First-principles data

the gas-phase reaction N2H4 → 2 NH2 / r2SCAN-D4//PBE0-D3(BJ) (remark: not checked against measurements) / molar enthalpy of reaction at 298 K 245.4 kJ mol⁻¹
gas-phase reaction BH2OH → BH2O + H / RPBE//PBE0-D3(BJ) (remark: not checked against measurements) / molar enthalpy of reaction at 298 K 371.9 kJ mol⁻¹
gas-phase reaction OsCp2 + NH3 → OsCp(NH2) + CpH / ωB97M(2)//PBE0-D3(BJ) (remark: not checked against measurements) / reaction enthalpy change, ΔH_rxn (298 K) 319.7 kJ mol⁻¹
the gas-phase ligand exchange WOF4 + SiH2Cl2 → WOClF3 + SiH2ClF / CCSD(T)//ωB97X-D3(BJ) (remark: not checked against measurements) / enthalpy change from reactants to products at 298 K -23.6 kJ mol⁻¹
gas-phase reaction ZrCl4 → ZrCl3 + Cl / r2SCAN+rVV10//PBE0-D3(BJ) (remark: not checked against measurements) / molar enthalpy of reaction at 298 K 482.3 kJ mol⁻¹
the gas-phase oxidative addition RhCl(PF3)2 + H2O → RhH(OH)Cl(PF3)2 / PBE0-D3(BJ)//ωB97X-D3(BJ) (remark: the same calculation in ωB97M-V missed its lab check on transition metals' reaction enthalpies; a species has a lower, rearranged form) / enthalpy change from reactants to products at 298 K 22.1 kJ mol⁻¹
gas-phase reaction WHBr4 → WBr3 + HBr / PBE0-D3(BJ) (remark: not checked against measurements) / reaction enthalpy change, ΔH_rxn (298 K) 142.6 kJ mol⁻¹ / ΔS of reaction at T = 298 K and p = 1 bar 148 J/(mol K)
gas-phase reaction Zn(C2H5)(acac) → Zn(C2H5)(CH3) + CH3C(O)CHCO, acac: acetylacetonate / CCSD(T)//PBE0-D3(BJ) (remark: not checked against measurements) / molar enthalpy of reaction at 298 K 229.1 kJ mol⁻¹
the gas-phase reaction InCp + HF → InF + CpH / ωB97M-V//PBE0-D3(BJ) (remark: not checked against measurements) / reaction enthalpy change, ΔH_rxn (298 K) 8.8 kJ mol⁻¹ / ΔG_rxn at 298 K and 1 bar 2 kJ mol⁻¹ / ΔG_rxn at 500 K and 1 bar -3 kJ mol⁻¹ / ΔG_rxn at 700 K and 1 bar -6 kJ mol⁻¹
gas-phase reaction CH3CH(CH3)NCHCHNC(CH2)CH3 → CH3C(CH2)NCHCHNH + CH3CHCH2 / optB88-vdW//PBE0-D3(BJ) (remark: not checked against measurements) / molar enthalpy of reaction at 298 K 91.8 kJ mol⁻¹
the gas-phase oxidative addition MoI4 + SiH4 → MoH(SiH3)I4 / PW6B95-D3(BJ)//ωB97X-D3(BJ) (remark: the same calculation in ωB97M-V missed its lab check on transition metals' reaction enthalpies; a species has a lower, rearranged form) / enthalpy change from reactants to products at 298 K 129.6 kJ mol⁻¹
gas-phase reaction WOCl4 + H2O → WOCl3(OH) + HCl / ωB97M(2)//PBE0-D3(BJ) (remark: not checked against measurements) / reaction enthalpy change, ΔH_rxn (298 K) 0.6 kJ mol⁻¹
gas-phase conversion of (C5H5)Ni(allyl) to (C5H5)NiH by SiH2Cl2 with release of SiHCl2CH2CHCH2 / PBE0-D3(BJ)//ωB97X-D3(BJ) (remark: not checked against measurements) / enthalpy change from reactants to products at 298 K 75.0 kJ mol⁻¹
homogeneous gas reaction in which CuCl oxidatively adds CH3CH2I to afford Cu(C2H5)ClI / r2SCAN-D4//ωB97X-D3(BJ) (remark: the same calculation in ωB97M-V missed its lab check on transition metals' reaction enthalpies; a species has a lower, rearranged form; a species is a high-lying triplet, not what would really form) / enthalpy change from reactants to products at 298 K -29.4 kJ mol⁻¹
gas-phase reaction Ga(OtBu)3 + H2S → Ga(OtBu)2(SH) + tBuOH / r2SCAN-D4//PBE0-D3(BJ) (remark: not checked against measurements) / reaction enthalpy change, ΔH_rxn (298 K) -25.9 kJ mol⁻¹
gas-phase reaction Si(vinyl)(NMe2)3 → SiH(NMe2)3 + C2H2 / r2SCAN-D4//PBE0-D3(BJ) (remark: not checked against measurements) / reaction enthalpy change, ΔH_rxn (298 K) 195.0 kJ mol⁻¹
gas-phase reaction MoOCl4 + C6H5OH → MoO(OC6H5)Cl3 + HCl, second reactant: a molecular model of a phenolic hydroxyl; surface modeled: an oxidised carbon mask, or a resist / PBE0-D3(BJ)//ωB97X-D3(BJ) (remark: not checked against measurements) / enthalpy change from reactants to products at 298 K -35.2 kJ mol⁻¹
the gas-phase reaction Sc(Me-amd)Cp2 → Sc(CH3)Cp2 + CH3NCNCH3, Me-amd: N,N'-dimethylacetamidinate / r2SCAN+rVV10//PBE0-D3(BJ) (remark: not checked against measurements) / molar enthalpy of reaction at 298 K 294.3 kJ mol⁻¹
the gas-phase reaction Al(NMe2)3 + H2S → Al(NMe2)2(SH) + HNMe2 / CCSD(T)//PBE0-D3(BJ) (remark: not checked against measurements) / reaction enthalpy change, ΔH_rxn (298 K) -25.8 kJ mol⁻¹
the gas-phase reaction Si(CH3)3(OC(CF3)(CHC(CF3)(O))) → Si(CH3)(OC(CF3)(CHC(CF3)(O))) + C2H6 / r2SCAN+rVV10//PBE0-D3(BJ) (remark: not checked against measurements; a ground state's spin is unsure) / molar enthalpy of reaction at 298 K 187.4 kJ mol⁻¹
gas-phase reaction In(hfac) + H2O → In(OH) + Hhfac, hfac: hexafluoroacetylacetonato / ωB97M(2)//PBE0-D3(BJ) (remark: not checked against measurements) / reaction enthalpy change, ΔH_rxn (298 K) 94.8 kJ mol⁻¹
gas-phase reaction HfCp2Cl2 + C6H5OH → Hf(OC6H5)Cp2Cl + HCl, second reactant: a molecular model of a phenolic hydroxyl; surface modeled: an oxidised carbon mask, or a resist / PW6B95-D3(BJ)//ωB97X-D3(BJ) (remark: not checked against measurements) / enthalpy change from reactants to products at 298 K 21.2 kJ mol⁻¹
gas-phase reaction YF3 + H2O → YF2(OH) + HF / ωB97M(2)//PBE0-D3(BJ) (remark: not checked against measurements) / reaction enthalpy change, ΔH_rxn (298 K) 53.1 kJ mol⁻¹
gas-phase reaction Ta(N(CH3)2)5 → Ta(N(CH3)2)4 + N(CH3)2 / PBE0-D3(BJ) (remark: not checked against measurements) / molar enthalpy of reaction at 298 K 266.2 kJ mol⁻¹ / molar reaction entropy at 298 K, 1 bar 228 J/(mol K)